DFT results

[r2SCAN+rVV10] cubic HfW2(111)/hexagonal BeO(0001)A: minimum interfacial distance = 2.29 angstrom, interface dipole (ID) = 1.01 eV
[DFT-r2SCAN] 4H-SiC/a-Hf0.5Y0.5O1.5N0.17 interface (remark: a learned potential made the glass): gate insulator density ρ_ins = 7.048 g/cm3, electronic contribution to the insulator's dielectric constant = 4.183
[r2SCAN+rVV10] face-centered cubic Al(100)/cubic antiperovskite Na3OCl(100): minimum interfacial distance = 1.81 angstrom, interface dipole (ID) = 2.87 eV
[r2SCAN+rVV10] face-centered cubic Rh(111)/cubic ZrO2(111) (remark: this method failed a lab check: work of separation): work of separation = 1.51 J m⁻²
[HSE06 with spin–orbit coupling] ZnTe/CdSe interface grown on InP(001): CBO (second layer − the first layer) = -1.609 eV, VBO (first layer − the second layer) = 0.892 eV, computed Eg(first layer) = 2.021 eV, computed Eg(second layer) = 1.304 eV [measured: the interface of ZnTe with CdSe: conduction band offset = 1.35 eV (ZnTe's edge is the higher, film); the interface of ZnTe with CdSe (zincblende): valence band offset = 0.64 eV (in size, film, type II alignment, x-ray photoelectron spectroscopy)]
[a dielectric-dependent hybrid with spin–orbit coupling] La0.5Y0.5ScO3/CaSnO3 on CaSnO3(001): VBO (first layer − the second layer) = 0.873 eV, computed Eg(first layer) = 6.349 eV, computed Eg(second layer) = 4.986 eV
[r2SCAN+rVV10 with HSE06 band edges] Rh(001)/zircon-structured HfSiO4(101) interface: n-type SBH = 3.90 eV
[DFT-r2SCAN] ScZn/Ga2AsP(001) stack: interfacial energy γ = -0.80 J m⁻²
[r2SCAN+rVV10] hexagonal C(0001)/cubic CdTe(110): minimum interfacial distance = 3.63 angstrom, interface dipole (ID) = -0.20 eV
[r2SCAN+rVV10 with HSE06 band edges] film of hexagonal MoN(11-20) on rhombohedral La4Ti3O12(0001) (remark: this method failed a lab check: a barrier's change between two metals on one substrate): n-type SBH = 0.51 eV, p-type SBH = 3.98 eV
[r2SCAN with HSE06 band edges] Mo3Os/diamond(110) stack (remark: this method failed its lab check): n-type SBH = 4.32 eV, p-type SBH = 0.98 eV
[r2SCAN+rVV10] Al(001)/spinel-structured ZnAl2O4(001) interface: equilibrium interfacial distance d0 = 1.36 angstrom
[r2SCAN with HSE06 band edges] Hf3Rh5/SiGe(001) stack (remark: this method failed its lab check): n-type SBH = 0.69 eV, p-type SBH = 0.34 eV
[r2SCAN+rVV10] full-Heusler Co2FeAl(111)/H-phase Ti2AlN(0001): work of separation = 4.74 J m⁻², minimum interfacial distance = 2.10 angstrom, contact potential difference = -0.89 eV
[r2SCAN+rVV10 with HSE06 band edges] film of orthorhombic Pd7Se4(100) on tetragonal ZnGeP2(100) (remark: this method failed a lab check: a barrier's change between two metals on one substrate): n-type SBH = 1.16 eV, p-type SBH = 0.71 eV
[r2SCAN with HSE06 band edges] Pt3Au on amorphous ZrO2 (remark: a learned potential made the glass; doubtful): p-type SBH = 2.893 eV